Calculated properties

## gaseous La(iPr-guan)3, from the crystal with space group C2/c, Z = 4 per primitive cell, hypothetical packing taken from the Nd analogue
rev-vdW-DF2 results
dipole moment magnitude: 0.04 D
d_avg(La–N): 2.532 angstrom

## PtS2 monolayer on a polar CuGaP2Se6 monolayer, PtS2(√3×√3)/polar layer(1×1), interlayer twist 30°, polar layer strained to commensurability, its Cu-free face at the interface, its dipole away from the interface
rev-vdW-DF2 results
remark: not checked against measurements; the polarity is only the starting one, as the polar layer doesn't keep both
theoretical band gap Eg: 0.65 eV

## bulk SiGe (F-43m) in which Zn substitutes for 6.25% of the Si (N_Zn = 1.5×10²¹ cm⁻³), ordered-alloy model without spin-orbit coupling, periodic arrangement of neutral dopant atoms, undoped bulk r2SCAN cell dimensions
TASK on r2SCAN geometries results
remark: the same calculation in HSE06 missed its lab check
Drude effective mass for an equal density of holes in the rigid bands of the undoped host: 0.364 m_e
unscreened intraband plasma energy ħω_p of the dopant-free host with the Fermi level rigidly shifted to the same hole density: 3.33 eV

## elementary step AlI3* → AlI2* + I* on RhAl(110) (Al/Rh termination, Rh precoverage 15.8 nm⁻²), A = 1.01 nm²
harmonic transition-state theory on rev-vdW-DF2 results
remark: this method missed its lab check on clean surfaces' barriers; the surface itself rearranges; a bond is so stretched that an adsorbate may be little more than its pieces; an adsorbed state may be short-lived; it may split as it lands; a ligand has nearly left the adsorbed molecule; may be too fast, as any rise to the separated fragments isn't counted
log10 of the rate constant of the forward reaction in s⁻¹ at 200 °C: 9.3
log10 of the rate constant of the forward reaction in s⁻¹ at 300 °C: 9.8
log10 of the rate constant of the forward reaction in s⁻¹ at 400 °C: 10.2

## an O vacancy holding one H in amorphous In-Sn-Zn oxide (In:Sn:Zn = 1:1:1), mean over sites
DD-PBE0 results
remark: a learned potential made the glass; not checked against measurements; some of its traps are shallow in r2SCAN, and may ionise in a larger cell; at some sites another trap is over 1 eV lower
(+1/-1) CTL below the CBM: -0.58 eV
Ec − E(+1/-1), both charge states taken after any downhill hop: -0.74 eV

## Ni2Al3 (P-3m1), interstitial Ru next to a vacancy of Al, vacancy on the 1a Al site, in a hole beside the vacant site
r2SCAN meta-GGA results
point-defect relaxation volume from a 180-site supercell calculation: -0.9 Å^3
separation between the defect atom and its nearest Al neighbour: 2.49 angstrom
separation between the Ru defect and the vacancy center: 2.37 angstrom
Bader charge on the Ru point-defect atom: -2.65 e

## C (Fd-3m, no. 227), S dopant at an C lattice site, 1/2⟨110⟩{001} Lomer edge dislocation,, Burgers vector 1/2⟨110⟩, line along ⟨110⟩, glide plane (001), core structure: 5/7 ring, one defect per 10.1 Å of line
r2SCAN meta-GGA results
remark: the crystal between the cell's cores is strongly sheared
dNN(S) at the dislocation core, q = 0: 1.82 angstrom
Löwdin atomic charge of S at the dislocation core (defect charge state 0): 0.84 e
lowest-energy site to core center distance (q = 0): 1.2 angstrom
ΔV/V (Voronoi) of its most favorable site in the clean core (q = 0): 29.4 %

## Ir(acac)(CO)2* → Ir(CO)2* + acac* on Ir(111) with 7.4 O per nm² preadsorbed, 1.61 nm² cell, acac: acetylacetonate
harmonic transition-state theory on RPBE//rev-vdW-DF2 results
remark: the barrier may be far too high, as the path may not begin at the reactant's lowest pose; DFT didn't follow the whole path; may be too fast, as any rise to the separated fragments isn't counted; the reactant is unbound in this method, so this means little
log10 of the rate constant of the forward reaction in s⁻¹ at 200 °C: -6.8
log10 of the rate constant of the forward reaction in s⁻¹ at 300 °C: -3.3
log10 of the rate constant of the forward reaction in s⁻¹ at 400 °C: -0.8

## the reaction ZrBr4* + AlCl2* → AlBrCl2* + ZrBr3* on Al-terminated D023-ZrAl3(110)
harmonic transition-state theory on optB88-vdW//rev-vdW-DF2 results
remark: the same calculation in rev-vdW-DF2 missed its lab check on barriers
common logarithm of the rate constant of the forward reaction in s⁻¹ per site, at 200 °C and unit coverages: 5.4
common logarithm of the rate constant of the forward reaction in s⁻¹ per site, at 300 °C and unit coverages: 6.6
common logarithm of the rate constant of the forward reaction in s⁻¹ per site, at 400 °C and unit coverages: 7.5
base-10 logarithm of the per-site reverse rate constant in s⁻¹ at 300 °C and unit coverages: 9.9

## gaseous TiCpMe, name: (cyclopentadienyl)(methyl)titanium
binary-encounter-Bethe (BEB) theory on G0W0 levels//ωB97X-D3(BJ) results
remark: not checked against measurements
maximum total ionisation cross section by electron impact: 20.2 Å²
incident electron energy at maximum ionization cross section: 70 eV

## amorphous In-Ga oxide (In:Ga = 3:1), H atom (neighbours In at 1.74 Å (which has 5 O), In at 2.09 Å (5 O); nearest O at 2.40 and 2.43 Å) at interstitial H (charge -1; as H on metal; nearest metals In at 1.7 Å, In at 2.1 Å, In at 2.9 Å, Ga at 3.0 Å and In at 3.6 Å)
LAK on r2SCAN geometries results
remark: such values missed their lab check, which had only other elements; a learned potential made the glass; usually not the lowest form at this charge; includes a lasting rearrangement of the glass
nuclear quadrupole coupling constant C_Q of ²H: 0.075 MHz
asymmetry ηQ of the quadrupole coupling tensor: 0.13

## MgZnO2 (Pmc21) with Ce on 6.25% of the Zn sites (1.3×10²¹ cm⁻³), ordered alloy, periodic array of neutral dopants, at the undoped r2SCAN lattice, no spin-orbit coupling
TASK on r2SCAN geometries results
remark: the same calculation in HSE06 missed its lab check
Fermi energy measured from the top of the valence band: 4.721 eV
absorption-edge blueshift: 0.953 eV

## N-vacancy defect near the interface between Al2SiO5 and GaN(0001), d = 6.2 Å from interface 2 into GaN, (000-1) N-face of GaN abutting Al2SiO5, NN: 4 Ga
HSE06 hybrid DFT results
remark: one site in one model
net spin polarization N↑ − N↓ in charge state 0: 1 μB
closest Ga–Ga distance across the vacancy at charge 0: 2.84 angstrom
peak single-atom spin from Hirshfeld population analysis, on Ga, in the 0 charge state: 0.15 μB

## gaseous As(OH), name: hydroxoarsenic
binary-encounter-Bethe (BEB) theory on G0W0 levels//ωB97X-D3(BJ) results
remark: not checked against measurements
k_ion (Maxwellian electrons, kBT = 2 eV): 3.4e-16 m³/s
k_ion (Maxwellian electrons, kBT = 3 eV): 2.1e-15 m³/s
k_ion (Maxwellian electrons, kBT = 5 eV): 1.1e-14 m³/s
k_ion (Maxwellian electrons, kBT = 10 eV): 4.9e-14 m³/s

## the reactant complex of the gas-phase reaction MoH2Cp2 + Si(NH2)(OSiH3)3 → MoH2(NH2)Cp + Si(OSiH3)3(cyclo[CHCHCHCHCH]), singlet; second reactant: a molecular model of an amino group on oxide; surface modeled: silicon oxynitride
r2SCAN-D4//ωB97X-D3(BJ) results
remark: not checked against measurements
ΔH_298 with respect to the isolated reactants: -33.1 kJ mol⁻¹

## amine-functionalized monoclinic HfO2(001) (3.8 bridging NH2 per nm², 3.8 bridging OH per nm²), band of the bend of OH bonded to two Hf (the 2nd highest in wavenumber of 3 such; one mode per cell) at the reacting site after the step N-H* + HfCl4 → N-HfCl3* + HCl, simulation cell of 1.1 nm²
DFT (PBEsol) results
remark: not checked against measurements; the product may have lower forms
IIR per cell (E ⊥ surface): 0.2 km/mol